First-principles data

CuGaAl [P4/nmm], (100)-oriented surface, 4.1 Å thick film
functional: BEEF-vdW
workfunction: 4.62 eV

CaCoMnGe₂ [I4̄m2], (100)-oriented surface, 3.9 Å thick film
functional: PBEsol+SOC
net magnetic moment μ: 0.79 Bohr magnetons per atom